clean Ni(111), ordered monolayer of the carboxylic acid C3H6O2 (R-COOH → RCOO* + ½ H2, R = ethyl), 4.81 molecules per nm², 1 per cell by rev-vdW-DF2 (remark: this kind of calculation missed its lab check) → monolayer thickness (from the uncoated surface's top atom to the molecules', not counting H) 4.5 Å
clean Al(111), ordered monolayer of the sulfonic acid C4H10O3S (R-SO3H → RSO3* + ½ H2, R = butyl), 4.15 molecules per nm², 2 per cell by rev-vdW-DF2 (remark: this kind of calculation missed its lab check) → monolayer thickness (from the uncoated surface's top atom to the molecules', not counting H) 7.2 Å
bare NiAl(110), ordered monolayer of the phosphonic acid C6H7O3P (R-PO(OH)2 → RPO3* + H2, R = phenyl), 4.33 molecules per nm², 2 per cell by rev-vdW-DF2 (remark: this kind of calculation missed its lab check) → monolayer thickness (from the uncoated surface's top atom to the molecules', not counting H) 6.8 Å
bare tetragonal SrTiO3(001), SrO-ended, ordered monolayer of the alcohol C4H10O (R-OH → RO* + H*, R = butyl, H* on a surface anion), 4.95 molecules per nm², 3 per cell by rev-vdW-DF2 (remark: this kind of calculation missed its lab check) → monolayer thickness (from the uncoated surface's top atom to the molecules', not counting H) 5.9 Å